First-principles data

Q: What does transition-state theory on RPBE with PBEsol's prefactor give for an individual Ru adatom at the Rh(111) B-step with triangular microfacets (remark: the same calculation in r2SCAN+rVV10 missed its lab check on barriers; the adatom is metastable, as it's lower once it enters or rearranges the surface; functionals disagree on its spin)?
A: The rate per path of hopping along the step's foot (25 °C) is 290 s⁻¹, the rate per path of hopping along the step's foot (100 °C) is 25000 s⁻¹, the rate per path of hopping along the step's foot (250 °C) is 4.2e+06 s⁻¹ and the rate per path of hopping along the step's foot (400 °C) is 7.2e+07 s⁻¹.

Task: estimate the transition-state theory on PBEsol with r2SCAN+rVV10's prefactor result for a single Cu adatom at a close-packed step on Cu(100) (remark: the same calculation in r2SCAN+rVV10 missed its lab check on barriers).
Answer: rate per path of hopping along the step's foot (25 °C) 1.1e+06 s⁻¹, rate per path of hopping along the step's foot (100 °C) 2.2e+07 s⁻¹, rate per path of hopping along the step's foot (250 °C) 7e+08 s⁻¹ and rate per path of hopping along the step's foot (400 °C) 4.8e+09 s⁻¹

Task: estimate the transition-state theory on RPBE with r2SCAN+rVV10's prefactor result for Sb/Mo(110), single adatom at a close-packed step (remark: the same calculation in r2SCAN+rVV10 missed its lab check on barriers).
Answer: rate per path of hopping along the step's foot (25 °C) 50000 s⁻¹, rate per path of hopping along the step's foot (100 °C) 1.7e+06 s⁻¹, rate per path of hopping along the step's foot (250 °C) 8.9e+07 s⁻¹ and rate per path of hopping along the step's foot (400 °C) 8.1e+08 s⁻¹

Q: What does transition-state theory on PBEsol give for a single Rh adatom at an A step (with a square microfacet) of Ru(0001) (remark: the same calculation in r2SCAN+rVV10 missed its lab check on barriers)?
A: The rate per path of hopping along the step's foot (25 °C) is 0.00022 s⁻¹, the rate per path of hopping along the step's foot (100 °C) is 0.43 s⁻¹, the rate per path of hopping along the step's foot (250 °C) is 2400 s⁻¹ and the rate per path of hopping along the step's foot (400 °C) is 290000 s⁻¹.

Task: estimate the transition-state theory on RPBE with r2SCAN+rVV10's prefactor result for a single Al adatom at a close-packed step on Al(100) (remark: the same calculation in r2SCAN+rVV10 missed its lab check on barriers).
Answer: rate per path of hopping along the step's foot (25 °C) 2.5e+08 s⁻¹, rate per path of hopping along the step's foot (100 °C) 1.9e+09 s⁻¹, rate per path of hopping along the step's foot (250 °C) 1.8e+10 s⁻¹ and rate per path of hopping along the step's foot (400 °C) 6.6e+10 s⁻¹

Q: What does transition-state theory on PBEsol with r2SCAN+rVV10's prefactor give for a single Ir adatom at an A step (with a square microfacet), with W in every second site of its edge, of Ir(111) (remark: the same calculation in r2SCAN+rVV10 missed its lab check on barriers; the added element's arrangement is assumed)?
A: The rate per path of hopping along the step's foot (25 °C) is 1.8e-14 s⁻¹, the rate per path of hopping along the step's foot (100 °C) is 3.5e-09 s⁻¹, the rate per path of hopping along the step's foot (250 °C) is 0.0039 s⁻¹ and the rate per path of hopping along the step's foot (400 °C) is 8.7 s⁻¹.